Computed values

three-step thermal ALD process for TiSi2 with a Ti(CH3)Cl3 dose, a Si2Cl6 dose and a H2 dose, in that order, on Si/Ti-terminated C54-TiSi2(131) (cell axes a < b < c), doses: 10 Pa for 2 s then 100 Pa for 10 s then 100 Pa for 10 s, with 5 s purges by a mean-field microkinetic model on rev-vdW-DF2 (worse than guessing on published processes) (remark: this model missed its lab check; depends on steps whose barriers are unknown; growth from the precursor alone may be false; the model has no sink for the precursor's carbon, so any that stays limits growth; saturation is unsure, as dense layers rebuild the surface; by-products leave only because the model's crowding weakens their binding; self-limited growth) → net growth per cycle of silicon at a deposition temperature of 300 °C 0.84 atoms/nm², net growth per cycle of titanium at a deposition temperature of 300 °C 0.57 atoms/nm²